r²SCAN gives VCo3 (Pm-3m) (at 300 K) (remark: metallic, and in good metals electrons carry most of the heat; the lattice part leaves out scattering by electrons, so may be too high) a lattice thermal conductivity of 55 W/m·K, an isotopically pure κ_ph of 55 W/m·K, a phonon thermal conductivity κ_ph in grains of size 100 nm of 38 W/m·K, a phonon thermal diffusivity of 16 mm²/s, an isochoric heat capacity Cv of 3.51 MJ/(m³ K) and a mode-heat-capacity-weighted average anharmonic linewidth as a percentage of frequency of 0.31.

r²SCAN predicts that Hf2ZrNi4Bi2Sb2 (I-42m) (at 300 K) has a 50% quantile of the κ_L-weighted phonon frequency distribution for a 100 nm grain size of 60 cm^-1 and a 90% quantile of the κ_L-weighted phonon frequency distribution for a 100 nm grain size of 139 cm^-1.

r2SCAN + SOC predicts that n-type carriers in AsGa3SeTe2 (No. 8) (remark: The undoped crystal's own electrons and holes change the coefficient by 10 μV/K or more up to 10¹⁸ per cm³ at 900 K, and the second set's often at heavier doping and lower temperature too. Those values hang on the gap, and on giving electrons and holes the same relaxation time. r2SCAN usually makes a gap too narrow. HSE06 gives these bands a gap of 1.31 eV) has a S (900 K, doping 1e+18 cm⁻³) of -542 μV K⁻¹, a S (900 K, doping 1e+19 cm⁻³) of -368 μV K⁻¹, a S (900 K, doping 1e+20 cm⁻³) of -197 μV K⁻¹ and a S (900 K, doping 1e+21 cm⁻³) of -76 μV K⁻¹.

r2SCAN+rVV10 gives CH5B9Br5Cs (No. 129) a first moment of the normalized cesium partial phonon density of states of 45 cm^-1, a first moment of the normalized boron partial phonon density of states of 707 cm^-1, a first moment of the normalized carbon partial phonon density of states of 803 cm^-1, a first moment of the normalized hydrogen partial phonon density of states of 1429 cm^-1 and a first moment of the normalized bromine partial phonon density of states of 109 cm^-1.